{"compound": "Ge2Pd2Sm(0 0 1) slab", "space_group": "I4/mmm, tetragonal", "system": "outermost layer Ge, subsurface 2 Pd", "method": "r2SCAN meta-GGA", "vacuum work function [eV]": 4.51}
{"compound": "CuInNd(11-21) slab", "space_group": "P-62m, hexagonal", "system": "outermost layer CuIn, subsurface Nd", "method": "r2SCAN meta-GGA", "vacuum work function [eV]": 3.89}
{"compound": "Ge2Mg4Sr(1 0 0) slab", "space_group": "P4_2/mnm, tetragonal", "system": "outermost layer Mg, subsurface Mg and Ge", "method": "r2SCAN meta-GGA", "vacuum work function [eV]": 3.47}
{"compound": "purple bronze Mo6O17Tl(10-11) slab", "system": "outermost layer O, subsurface O (out of 4 O), O, Mo, 3 O (out of 4 O), Mo, 2 O and Mo", "method": "r2SCAN meta-GGA", "vacuum work function [eV]": 6.51}
{"compound": "CuNiY2(0 0 1) slab", "space_group": "Amm2, orthorhombic", "system": "outermost layer Y, subsurface Ni", "method": "r2SCAN meta-GGA", "vacuum work function [eV]": 2.98}
{"compound": "clathrate-II CsNa2Si17(1 1 0) slab", "system": "outermost layer CsNaSi5, subsurface Si", "method": "r2SCAN meta-GGA", "vacuum work function [eV]": 3.26}
{"compound": "Ir2LaPSn(0 0 1) slab", "space_group": "P4/nmm, tetragonal", "system": "outermost layer half a layer of La, subsurface Ir", "method": "r2SCAN meta-GGA", "vacuum work function [eV]": 2.36}
{"compound": "CoP3Si3(1 0 0) slab", "space_group": "P2_1, monoclinic", "system": "outermost layer half a layer of Si, subsurface P", "method": "r2SCAN meta-GGA", "vacuum work function [eV]": 5.13}
{"compound": "Cu4MnSn(1 1 1) slab", "space_group": "F-43m, cubic", "system": "outermost layer half a layer of Sn, subsurface Cu", "method": "r2SCAN meta-GGA", "vacuum work function [eV]": 4.36}
{"compound": "TiCuB", "space_group": "Cmcm", "system": "(110) surface, ending in Cu over B", "method": "r2SCAN meta-GGA", "vacuum work function [eV]": 4.31}
{"compound": "CoNbRuZn(1 1 1) slab", "space_group": "F-43m, cubic", "system": "outermost layer Co, subsurface Nb", "method": "r2SCAN meta-GGA", "vacuum work function [eV]": 4.16}
{"compound": "Mg4Ag3", "space_group": "I4/mmm", "system": "(103) surface, ending in Ag over Mg, Mg, Ag and Mg", "method": "r2SCAN meta-GGA", "vacuum work function [eV]": 3.87}
{"compound": "Al9BaIr(0001) slab", "space_group": "P6_3/mmc, hexagonal", "system": "outermost layer 3 Al, subsurface 3 Al", "method": "r2SCAN meta-GGA", "vacuum work function [eV]": 4.31}
{"compound": "H2V(1 1 0) slab", "space_group": "I4/mmm, tetragonal", "system": "outermost layer half a layer of V, subsurface 2 H", "method": "r2SCAN meta-GGA", "vacuum work function [eV]": 3.05}
{"compound": "B6Cr2Th(1 2 1) slab", "space_group": "Immm, orthorhombic", "system": "outermost layer 2 B, subsurface CrB", "method": "r2SCAN meta-GGA", "vacuum work function [eV]": 4.07}
{"compound": "Ba5Mg18Si13(21-30) slab", "space_group": "P-62m, hexagonal", "system": "outermost layer BaSi, subsurface BaMg", "method": "r2SCAN meta-GGA", "vacuum work function [eV]": 2.92}
{"compound": "YMgAg", "space_group": "P-62m", "system": "(0001) surface, ending in Y3Ag over Mg3Ag2", "method": "r2SCAN meta-GGA", "vacuum work function [eV]": 3.22}
{"compound": "YRu4P12", "space_group": "Im-3", "system": "(110) surface, ending in P over 2 P", "method": "r2SCAN meta-GGA", "vacuum work function [eV]": 4.74}
{"compound": "NiRu2Ga3", "space_group": "Cmmm", "system": "(110) surface, ending in Ga over Ru", "method": "r2SCAN meta-GGA", "vacuum work function [eV]": 4.42}
{"compound": "Pu2C3-type C3Y2(1 1 0) slab", "system": "outermost layer C, subsurface Y", "method": "r2SCAN meta-GGA", "vacuum work function [eV]": 3.28}
{"compound": "SrRh2As2", "space_group": "I4/mmm", "system": "(001) surface, ending in As over 2 Rh", "method": "r2SCAN meta-GGA", "vacuum work function [eV]": 4.50}
{"compound": "HfMgPdZr(1 0 1) slab", "space_group": "P4mm, tetragonal", "system": "outermost layer half a layer of Hf, subsurface Zr", "method": "r2SCAN meta-GGA", "vacuum work function [eV]": 3.51}
{"compound": "InNTi3(0 1 0) slab", "space_group": "Cmmm, orthorhombic", "system": "outermost layer 2 In, subsurface 2 Ti", "method": "r2SCAN meta-GGA", "vacuum work function [eV]": 4.30}
{"compound": "Cu2HgS3SeSn(1 1 -1) slab", "space_group": "Cm, monoclinic", "system": "outermost layer S, subsurface Cu", "method": "r2SCAN meta-GGA", "vacuum work function [eV]": 6.02}